Computed values

According to PBE0-D3(BJ)//ωB97X-D3(BJ), an intermediate of the gas-phase oxidative addition Rh(MeCp) + PH3 → RhH(MeCp)(PH2) (triplet, with both the old and the new bonds) (remark: not checked against measurements) has an enthalpy at 298 K relative to the separated reactants of -131.2 kJ/mol.

At the PBE0-D3(BJ)//ωB97X-D3(BJ) level, the reactant complex of the gas-phase protolysis Pt(CH3)2(cod) + (CH3)2NNH2 → Pt(CH3N(CH3)NH)(CH3)(cod) + CH4 (singlet; cod: 1,5-cyclooctadiene) (remark: not checked against measurements) shows an enthalpy at 298 K relative to the separated reactants of -29.0 kJ/mol.

According to PBE0-D3(BJ)//ωB97X-D3(BJ), the precursor complex of the gas-phase O-atom transfer RuCl2(CO)2 + N2O → RuOCl2(CO)2 + N2 (singlet) (remark: not checked against measurements) has an enthalpy at 298 K relative to the separated reactants of -39.1 kJ/mol.

According to r2SCAN-D4//ωB97X-D3(BJ), an intermediate of the gas-phase ligand exchange Sn(CH3)Cl + Al(CH3)3 → Sn(CH3)2 + Al(CH3)2Cl (singlet, with both the old and the new bonds) (remark: not checked against measurements) has an enthalpy at 298 K relative to the separated reactants of -95.2 kJ/mol.

At the PW6B95-D3(BJ)//ωB97X-D3(BJ) level, the reactant complex of the gas-phase oxidative addition Rh(EtCp) + CH3CH2I → Rh(C2H5)(EtCp)I (triplet) (remark: not checked against measurements) shows an enthalpy at 298 K relative to the separated reactants of -100.0 kJ/mol.

At the PBE0-D3(BJ)//ωB97X-D3(BJ) level, the post-reactive complex for TaBr5 + GeH4 → TaHBr4 + GeH3Br (ligand exchange, gas phase) (singlet) (remark: not checked against measurements) shows an enthalpy at 298 K relative to the separated reactants of 17.6 kJ/mol.

At the PBE0-D3(BJ)//ωB97X-D3(BJ) level, the initial complex formed between Ru(CO)4 and PH3 in the gas phase before the oxidative-addition step that yields RuH(PH2)(CO)4 (singlet) (remark: not checked against measurements) shows an enthalpy at 298 K relative to the separated reactants of -131.4 kJ/mol.

At the PBE0-D3(BJ)//ωB97X-D3(BJ) level, an intermediate of the gas-phase protolysis SiH(N(CH3)2)3 + HI → SiHI(N(CH3)2)2 + HN(CH3)2 (singlet, whose only reacting bonds are the old Si-N and the new H-N) (remark: not checked against measurements) shows an enthalpy at 298 K relative to the separated reactants of -71.6 kJ/mol.

According to PW6B95-D3(BJ)//ωB97X-D3(BJ), the reactant complex (RC) of the protolysis Rh(CH3O)2F4(g) + CH3OH(g) → Rh(CH3O)3F3(g) + HF(g) (quartet) (remark: not checked against measurements) has an enthalpy at 298 K relative to the separated reactants of -53.3 kJ/mol.

At the ωB97M-V//ωB97X-D3(BJ) level, the pre-reactive complex in the gas-phase reaction of WBr5 with (CH3)2NNH2 forming W(CH3N(CH3)NH)Br4 and HBr (doublet) (remark: not checked against measurements; strong spin-orbit coupling is left out) shows an enthalpy at 298 K relative to the separated reactants of -118.9 kJ/mol.

According to r2SCAN-D4//ωB97X-D3(BJ), the initial complex of AlH(C2H5)2 with BH3 on the gas-phase ligand-exchange pathway to AlH2(C2H5) + BH2CH2CH3 (singlet) (remark: not checked against measurements) has an enthalpy at 298 K relative to the separated reactants of -191.1 kJ/mol.

At the PBE0-D3(BJ)//ωB97X-D3(BJ) level, the product complex of the gas-phase ligand exchange W((CH3)3CN)2(N(CH3)2)2 + BH3 → WH((CH3)3CN)2(N(CH3)2) + BH2N(CH3)2 (singlet) (remark: not checked against measurements) shows an enthalpy at 298 K relative to the separated reactants of -205.4 kJ/mol.